Calculated properties

* AgRbSb2Te4 [R-3m, No. 166]: r²SCAN+rVV10 net moment 0.00 μB/atom
* GeHf2Te2 [P-3m1, No. 164]: r²SCAN+rVV10 density 8.67 g/cm³, energy above competing phases 19 meV/atom, cohesive energy 5.35 eV/atom, states at Fermi level 0.24 per eV per atom
* Mo4C2H [Fd-3m, No. 227]: r2SCAN depth of absorption at 30.4 nm by TDDFT 8.3 nm, depth of absorption at 58.4 nm by TDDFT 6.7 nm, reflectance at 30.4 nm by TDDFT 2.05 %, reflectance at 58.4 nm by TDDFT 25.8 %
* NaGe [Cmcm]: r2SCAN volume 24.6 Å³/atom